Computed values

[r2SCAN+rVV10] Ba5RhP (P21/m): DOS at E_F = 0.43 per eV per atom
[r2SCAN] LaFe4Sb12 (Im-3): ⟨q_Bader⟩(La) = 1.49 e, ⟨q_Bader⟩(Fe) = -0.05 e, ⟨q_Bader⟩(Sb) = -0.11 e
[r2SCAN] Ti3Cr8Al (R3m): real permittivity ε′ at 633 nm = -4.2, imaginary part of the dielectric constant at a wavelength of 633 nm = 42
[HSE06] Rb2PaUSe6 (Fm-3m): theoretical minimum direct band gap = 1.05 eV
[r2SCAN+U shifted to the HSE06 gap] Na3Co3MnO8 (R-3m): n_o(589 nm) = 2.36, index of refraction for c-polarized light (589 nm) = 2.04
[r2SCAN] MgCrON (P4/mmm): Cr 3d PDOS at E_F (states/eV/Cr atom) = 0.38, O 2p PDOS at E_F (states/eV/O atom) = 0.043, N 2p PDOS at E_F (states/eV/N atom) = 0.37
[r2SCAN] Ni3Ge (I4/mmm): width of the hyperbolic region = 0.00 eV, mean imaginary dielectric constant ε₂ due to interband transitions at wavelengths of 800 to 2500 nm = 38
[r2SCAN] Cr2Pd3Pt3 (Pmmm): modulus of the Cr atomic spin moment with SO coupling = 3.33 Bohr magnetons
[r2SCAN] BaRuZnGa2 (P4/mmm): bulk modulus K = 78 GPa
[r2SCAN+rVV10] Sr2InSnN (P2_1/m): V_zz at the N nucleus = 3.03 ×10²¹ V/m², (V_xx − V_yy)/V_zz at the N site = 0.37, N NQCC (absolute value) = 1.50 MHz, highest-frequency N NQR line = 1.26 MHz
[r2SCAN+rVV10] CsAgPS3 (C2/m): V_zz at the Cs nucleus = 4.84 ×10²¹ V/m², (V_xx − V_yy)/V_zz at the Cs site = 0.84, Cs NQCC (absolute value) = 0.401 MHz, highest-frequency Cs NQR line = 0.079 MHz, V_zz at the Ag nucleus = -22.9 ×10²¹ V/m², (V_xx − V_yy)/V_zz at the Ag site = 0.14
[r2SCAN] CuAuGa (Ama2) (remark: metallic, and in good metals electrons carry most of the heat): bulk modulus divided by modulus of rigidity = 5.71, longitudinal wave speed c_L = 3.55 km s⁻¹, transverse wave speed c_T = 1.34 km s⁻¹, v_m = 1.52 km s⁻¹, characteristic Debye temperature Θ = 184 K, amorphous limit of the lattice thermal conductivity = 0.57 W/m-K